Si substituting for Ga (next to 4 Cu, 9 Ga and 1 Sc) in ScCu5Ga7 (Cm) (1 in 14) was studied in DFT-r2SCAN, where its substitution energy equals 0.56 eV.
Within MACE-MPA-0 (machine-learned potential), Pb_Si (site 2 of 2) in BeMgSi₂P₄ (I-4) (1/10 substitution) is found to have a substitution energy of 1.50 eV.
Mg_Zr in AlB2-type zirconium diboride (P6/mmm) (1/8 substitution) was studied in DFT-r2SCAN, where its substitution energy equals 3.10 eV.
Within MS2, Cl_C in InMo₄GeC₂ (P-6m2) (1/8 substitution) (remark: doubtful: it includes the strain energy of another functional's geometry) is found to have a substitution energy of 2.96 eV.
In_Sn in CaLa₂CSn (P2/m) (1/6 substitution) was studied in DFT (LDA) (remark: doubtful: it includes the strain energy of another functional's geometry), where its substitution energy equals 1.09 eV.
Within MACE-MPA-0 (machine-learned potential), Pt substituting for Ir (4-fold site) in La2Ir3AgSb4 (P-4m2) (1 in 12) is found to have a substitution energy of -0.99 eV.
Within PET-MAD-S 1.6 (machine-learned potential), La_Sr in Pd₂PtSrAs (C2/m) (1/6 substitution) is found to have a substitution energy of -1.10 eV.
Li_Pd (site 1 of 4) in ZnAu₂Pd₉ (P4/mmm) (1/18 substitution) was studied in DFT-PBEsol, where its substitution energy equals -0.85 eV.
Within DFT-PBEsol, Ag substituting for Si in SiN2 (Pa-3) (1 in 16) is found to have a substitution energy of 7.94 eV.
Within TM, Sc_Cu (site 1 of 2) in famatinite-type Cu₃AsSe₄ (1/12 substitution) (remark: doubtful: it includes the strain energy of another functional's geometry) is found to have a substitution energy of -2.34 eV.
Mg_In in SnInSb₂ (R-3m) (1/7 substitution) was studied in DFT-HSE06 (remark: doubtful: it includes the strain energy of another functional's geometry), where its substitution energy equals -0.26 eV.
Sr_In in φ-In₂Ag (I4/mcm) (1/16 substitution) was studied in DFT-HSE06, where its substitution energy equals -1.15 eV.
Within DFT-HSE06, Ti_Ta in Ru₅Ta₂As (Pbam) (1/8 substitution) is found to have a substitution energy of -0.40 eV.
Within DFT-r2SCAN, Se substituting for O (next to 2 Ge and 1 Ti) in TiGeO4 (Pmc21) (1 in 16) is found to have a substitution energy of 3.03 eV.
Within DFT-PBEsol, Si substituting for P (site 1 of 3) in In2Ga2P3Sb (P3m1) (1 in 12) (remark: doubtful) is found to have a substitution energy of 1.14 eV.
Within DFT-PBEsol, Re_Mn in Au₂MnMg (P4/mmm) (1/8 substitution) (remark: doubtful) is found to have a substitution energy of 2.18 eV.
Sn_P (site 3 of 3) in ordered Ga₀.₆Al₀.₄P (C2) (1/15 substitution) was studied in DFT-PBEsol, where its substitution energy equals 2.44 eV.
Within AM05, Cd_Al in MoSi2-type AlAu₂ (I4/mmm) (1/16 substitution) (remark: doubtful: it includes the strain energy of another functional's geometry) is found to have a substitution energy of 0.87 eV.
Cl_Te (site 5 of 7) in ZnCd₅MgTe₇ (R3m) (1/21 substitution) was studied in DFT-HSE06 (remark: doubtful: it includes the strain energy of another functional's geometry), where its substitution energy equals 0.63 eV.
Ga substituting for B in SrPt2B (P3212) (1 in 9) was studied in mBEEF (remark: doubtful: it includes the strain energy of another functional's geometry), where its substitution energy equals -0.75 eV.
Cl_C in titanium aluminum carbide 312 MAX phase (1/16 substitution) was studied in MACE-MPA-0 (machine-learned potential), where its substitution energy equals 1.86 eV.
Li_Mg (site 1 of 3) in ordered Mg₀.₃₇₅Cd₀.₁₂₅Zn₀.₅S (P3m1) (1/9 substitution) was studied in DFT-HSE06, where its substitution energy equals 2.71 eV.
Within DFT-PBEsol, Ga_Si in Al₃CuLa₃Si₂ (P31m) (1/6 substitution) is found to have a substitution energy of 0.30 eV.
Within DFT-PBEsol, Se_In in pyrochlore indium disilicate (1/8 substitution) (remark: doubtful: the cell isn't fully relaxed) is found to have a substitution energy of 4.65 eV.